| compound | symmetry | case | method | remark | result | measured |
|---|---|---|---|---|---|---|
| Ta6Nb5 | C2/m | (001) surface plane, d_slab = 18.5 Å | PBEsol | - | surface energy per unit area 2.9 J/m2 | - |
| Ir2Rh | P-3m1 | (0001) surface plane, d_slab = 6.6 Å | HSE06 | - | theoretical E_gap 0.0 eV | - |
| chalcopyrite-type zinc tin antimonide | - | beryllium replacing zinc, substituted fraction x = 1/8 | HSE06 | - | theoretical widest gap in the density of states around E_F 0.618 eV; theoretical energy gap between occupied and unoccupied states 0.618 eV | undoped ZnSnSb2 (chalcopyrite, I-42d): band gap 0.4 eV |
| CoPd3Se6 | R-3 | iron replacing palladium (8-fold site), substituted fraction x = 1/12 | r²SCAN | - | density of states within about 0.4 eV of the Fermi energy 0.489 states/eV per atom; near-E_F spin polarization -6.37 %; total spin moment per cell 3.221 Bohr magnetons; largest local magnetic moment (spin contribution) 3.130 Bohr magnetons | - |
| CdSn4Se5 | - | (001)-oriented slab, roughly 15 Å in thickness, a {100} face of the cubic parent, outermost selenium substituted with tellurium | HSE06 | doubtful | workfunction 4.1 eV | - |
| Ti2NbZn | I4/mmm | (100) surface plane, d_slab = 5.9 Å | HSE06 | - | theoretical E_gap 0.0 eV | - |
| InSb2Te4 | R-3m | 2D slab, 2L | rev-vdW-DF2 | - | density of states within about 0.2 eV of the Fermi energy 0.448 states/eV per atom | - |
| Mg14YSc | P4/mmm | neutral Y-on-Sc antisite, 64-atom cell | HISS | - | density of states within about 0.4 eV of the Fermi energy 0.401 states/eV per atom | - |
| DyAgTe2 | P-421m | (001) surface plane, d_slab = 4.7 Å | PET-OMat-S (machine-learned potential) | doubtful | surface energy per unit area 0.1 J/m2 | - |
| Ag4In | I4/m | - | HSE06 | - | density of states within about 0.4 eV of the Fermi energy 0.244 states/eV per atom | - |
| 4Hb-TaS2 | P63/mmc | N substituting for S (site 1 of 2), 1 in 24 | r²SCAN+D3(BJ) | - | lattice parameter along the a axis 3.336 Å; unit-cell edge length c 23.72 Å; average of the 3 shortest interatomic distances from the doping site 2.010 Å; relative change in mean atomic volume -0.435 % | - |
| Ta3W4Cr | P4/mmm | (110) surface plane, d_slab = 11.1 Å | HSE06 | - | theoretical E_gap 0.0 eV | - |
| K2NaCrF6 | Fm-3m | (110) surface, 8.8 Å film | r²SCAN | - | surface energy per unit area 0.6 J/m2 | - |
| CsCaMnCl6 | C2 | (100) surface plane, d_slab = 10.4 Å | PET-OMat-S (machine-learned potential) | - | surface energy per unit area 0.1 J/m2 | - |
| NbAsTe | C2/m | - | r²SCAN | - | density of states within about 0.4 eV of the Fermi energy 0.576 states/eV per atom | - |
| PtZn2Al | P63/mmc | Sn substituting for Al, 1 in 8 | HSE06 | - | substitutional energy 1.2 eV | - |